compound  system  functional  remark  result
V_O + 2H defect close to the β-Ga2O3(-201)/amorphous Al2O3 interface  3.3 Å from interface 1 on the β-Ga2O3 side  r2SCAN  one site in one model; its depth differs with its charge; this method missed its lab check  Ga-H bond distance, charge state +2 1.596 Å; ν̃_harm(Ga-H), charge state +2 1765 cm⁻¹; anharmonic gallium-hydrogen stretching wavenumber, charge +2 1714 cm⁻¹; harmonic Ga-D stretching-mode wavenumber in the +2 charge state 1258 cm⁻¹; anharmonic Ga-D stretching frequency, charge state +2 1231 cm⁻¹
S on As's site with added H near the interface of Al2O3 on As-terminated In0.5Ga0.5As(001)  4.0 Å beneath the top (001) surface of In0.5Ga0.5As, As-terminated, in contact with Al2O3, interface 1  r2SCAN  one site in one model; this method missed its lab check  Ga-H bond distance, charge state 0 1.553 Å; ν̃_harm(Ga-H), charge state 0 1889 cm⁻¹; anharmonic gallium-hydrogen stretching wavenumber, charge 0 1809 cm⁻¹; harmonic Ga-D stretching-mode wavenumber in the 0 charge state 1345 cm⁻¹; anharmonic Ga-D stretching frequency, charge state 0 1305 cm⁻¹